DFT results

Crystal & Symmetry & Method & Bulk modulus [GPa] \\
\hline
Sc6Ru5Pt & Cmmm & r²SCAN & 154 \\
TiPd5Sn & P4/mmm & r²SCAN & 159 \\
AgZnGaS3 & Cm & r²SCAN & 71 \\
Ca2Fe3B5 & C2 & r²SCAN & 122 \\
WPd5Cu4 & P4/mmm & r²SCAN & 190 \\
ScTeS & Cmcm & r²SCAN+rVV10 & 53 \\
Hf4Ga2CN & P-3m1 & r²SCAN & 159 \\
NiCoS4 & P2/m & r²SCAN+rVV10 & 71 \\